formula; space group; system; method; cleavage energy [meV Å⁻²]; direction-averaged surface stress (tensile positive) [N/m]
Ta5Se2; I4/mmm; (001) surface, ending in Se over Ta; r²SCAN+rVV10; 34.2; 0.2
tellurantimony (Sb2Te3); -; (0001)-oriented surface, Te termination above Sb; r²SCAN+rVV10; 20.3; 0.3
(001) tetragonal Ta5Te2 surface; I4/mmm; Te termination above Ta; r²SCAN+rVV10; 33.1; -0.2
(0001) rhombohedral GeTe surface; R-3m; Te termination above Ge; r²SCAN+rVV10; 18.7; 0.0
(100) monoclinic PtSe4 surface; P21/c; Se termination above Se and Pt; r²SCAN+rVV10; 25.3; 0.0
(0001) rhombohedral GeSb2Te4 surface; -; Te termination above Sb; r²SCAN+rVV10; 19.9; 0.2
(10-2) monoclinic C6H6CuN8O4 surface; P21/c; a half-occupied layer of H termination above a half-occupied layer of H and CH; r²SCAN+rVV10; 24.3; 0.1
(001) tetragonal ZrSiTe surface; P4/nmm; Te termination above Zr; r²SCAN+rVV10; 30.1; 0.4